Calculations on antipolar o-ZrO2 (Pbca) with 6.25% Nd cation substitution compensated by 1.56% vacancies on the O sublattice (clamped to the polar phase's (111) plane at -2% biaxial strain, in its own lowest orientation, one quasi-random Zr30Nd2O63 cell) with r²SCAN+rVV10 yield a Nd effective coordination number of 6.4, a d_mean(Nd), bond length of 2.326 Å, a Zr effective coordination number of 6.7, a d_mean(Zr), bond length of 2.134 Å, an O effective coordination number of 3.4 and a d_mean(O), bond length of 2.138 Å.